## As<sub>2</sub>GeMn<sub>3</sub>Ti<sub>3</sub> (P-62m)
r2SCAN results
volumetric mass density: 6.50 g cm⁻³
energy relative to the most stable decomposition products: -1 meV atom⁻¹
atomization energy per atom: 4.41 eV/atom
electronic DOS g(E<sub>F</sub>): 0.44 per eV per atom

## europium orthosilicate (C222<sub>1</sub>)
r2SCAN+rVV10 results
volumetric mass density: 6.62 g cm⁻³
energy relative to the most stable decomposition products: 65 meV atom⁻¹
atomization energy per atom: 6.23 eV/atom
measured: Eu2SiO4 (monoclinic, P21/c): density 6.67 g/cm³ (single crystal, 293 K)

## Se<sub>4</sub>W<sub>3</sub> (R-3)
r2SCAN+D4 results
volumetric mass density: 9.60 g cm⁻³
energy relative to the most stable decomposition products: 152 meV atom⁻¹
electronic DOS g(E<sub>F</sub>): 0.54 per eV per atom

## Tl2TiF6 (Fm-3m)
r2SCAN+rVV10 results
volumetric mass density: 6.28 g cm⁻³
energy relative to the most stable decomposition products: 31 meV atom⁻¹
atomization energy per atom: 4.65 eV/atom

## CuPSe (Pnma)
r2SCANh results
volumetric mass density: 4.97 g cm⁻³
energy relative to the most stable decomposition products: 19 meV atom⁻¹

## BeNi<sub>2</sub>Si (Fm-3m)
r2SCAN results
volumetric mass density: 6.55 g cm⁻³
energy relative to the most stable decomposition products: -26 meV atom⁻¹
atomization energy per atom: 4.96 eV/atom
electronic DOS g(E<sub>F</sub>): 0.39 per eV per atom

## GaP<sub>3</sub>Sr<sub>3</sub> (Cmce)
r2SCAN+rVV10 results
volumetric mass density: 3.82 g cm⁻³
energy relative to the most stable decomposition products: -47 meV atom⁻¹
atomization energy per atom: 3.98 eV/atom

## AlC<sub>3</sub>Ta<sub>4</sub> (P6<sub>3</sub>/mmc)
r2SCAN results
volumetric mass density: 12.78 g cm⁻³
energy relative to the most stable decomposition products: 4 meV atom⁻¹
atomization energy per atom: 7.94 eV/atom
electronic DOS g(E<sub>F</sub>): 0.35 per eV per atom
measured: density 13.36 g/cm³ (β, 413 MAX phase, theoretical density from lattice parameters)

## LaMn<sub>3</sub>O<sub>12</sub>Ti<sub>4</sub> (Im-3)
r2SCAN results
volumetric mass density: 5.27 g cm⁻³
energy relative to the most stable decomposition products: 30 meV atom⁻¹
atomization energy per atom: 6.31 eV/atom
electronic DOS g(E<sub>F</sub>): 0.24 per eV per atom

## cubic manganese hexafluorozirconate
PBE results
volumetric mass density: 3.01 g cm⁻³
energy relative to the most stable decomposition products: -55 meV atom⁻¹
atomization energy per atom: 5.37 eV/atom
measured: density 3.177 g/cm³ (cubic, ordered ReO3 type, X-ray density)

## CuF<sub>9</sub>Tl<sub>7</sub> (C2/m)
r2SCAN results
volumetric mass density: 8.01 g cm⁻³
energy relative to the most stable decomposition products: 68 meV atom⁻¹
atomization energy per atom: 3.37 eV/atom

## Fr2ThCdPo4 (C2)
r2SCAN+rVV10 results
volumetric mass density: 6.88 g cm⁻³

## ORb<sub>2</sub>S<sub>2</sub>V<sub>2</sub> (I4/mmm)
r2SCAN+rVV10 results
volumetric mass density: 4.19 g cm⁻³
atomization energy per atom: 4.47 eV/atom

## RbCrCl3 (I4/mcm)
r2SCAN+U results
volumetric mass density: 3.18 g cm⁻³
energy relative to the most stable decomposition products: 6 meV atom⁻¹

## Ba<sub>2</sub>(OH)<sub>4</sub>·3H<sub>2</sub>O (Pm)
r2SCAN+rVV10 results
volumetric mass density: 3.56 g cm⁻³
energy relative to the most stable decomposition products: 39 meV atom⁻¹
atomization energy per atom: 4.04 eV/atom

## HfPaRh<sub>2</sub> (Fm-3m)
r2SCAN results
volumetric mass density: 13.52 g cm⁻³
atomization energy per atom: 6.51 eV/atom
electronic DOS g(E<sub>F</sub>): 1.528 per eV per atom

## MnO<sub>2</sub>Zn (Pna2<sub>1</sub>)
r2SCAN+U results
volumetric mass density: 5.03 g cm⁻³
energy relative to the most stable decomposition products: 8 meV atom⁻¹

## Mn4GeS8 (F222)
r2SCAN results
volumetric mass density: 3.47 g cm⁻³
energy relative to the most stable decomposition products: 67 meV atom⁻¹
atomization energy per atom: 3.84 eV/atom

## Fe<sub>10</sub>Si<sub>7</sub>Ti<sub>3</sub> (I4/mmm)
r2SCAN results
volumetric mass density: 6.91 g cm⁻³
energy relative to the most stable decomposition products: 12 meV atom⁻¹
atomization energy per atom: 5.09 eV/atom
electronic DOS g(E<sub>F</sub>): 0.10 per eV per atom

## CoLi<sub>2</sub>O<sub>3</sub> (C2/m)
r2SCAN+U results
volumetric mass density: 4.09 g cm⁻³
electronic DOS g(E<sub>F</sub>): 0.071 per eV per atom

## perovskite lutetium chromite
PBE results
volumetric mass density: 8.44 g cm⁻³
energy relative to the most stable decomposition products: -1 meV atom⁻¹
atomization energy per atom: 6.28 eV/atom

## Be<sub>11</sub>C<sub>4</sub>N<sub>2</sub> (R-3m)
r2SCAN results
volumetric mass density: 2.41 g cm⁻³
energy relative to the most stable decomposition products: 57 meV atom⁻¹
atomization energy per atom: 5.32 eV/atom

## cesium hexabromobismuthate(III) (Fm-3m)
r2SCAN+rVV10 results
volumetric mass density: 3.89 g cm⁻³
energy relative to the most stable decomposition products: 109 meV atom⁻¹
atomization energy per atom: 2.90 eV/atom

## bismuth phosphate (P3<sub>1</sub>21)
PBE results
volumetric mass density: 6.17 g cm⁻³
energy relative to the most stable decomposition products: 52 meV atom⁻¹
atomization energy per atom: 4.95 eV/atom
measured: density 5.534 g/cm³ (ximengite, X-ray)